Crystal  Space group  System  Theory  Remark  net spin magnetic moment per cell [μB]  Largest atomic spin magnetic moment [μB]
orthorhombic MgGeN2  -  Pd_Ge center, 1 in 8  rSCAN  -  2  0.800
β-Li3TaO4  No. 15  Sn_Ta center, 1 in 4  AM05+U  -  0.999  0.265
stannite Cu2CdSnSe4  I-42m  Co substituting for Cu, 1 in 8  PBEsol  doubtful: the moment doesn't fit the electron count, so bands are partly filled on this k-mesh  2.347  1.808
CsCuCdSe2  No. 12  Va_Cu^0 center, 30-atom cell  r²SCAN+D4  -  0.995  0.102
N2S3Cl2  -  Br_S center (site 3 of 3) in a sheet, 1 in 15  SCAN+rVV10  -  1  0.305
B-Nb2O5  -  Pb_Nb center, 1 in 8  LDA  -  0.998  0.397
antiperovskite Co4N  -  Mg_Co center (12-fold site), 12.5% Mg  HSE06  doubtful: the cells may be in different spin or electronic states, so their differences needn't come from the stated change  11.19  2.095
double perovskite Ba2CdReO6  -  Lu_Ba center, 1 in 8  HSE06  -  5  0.998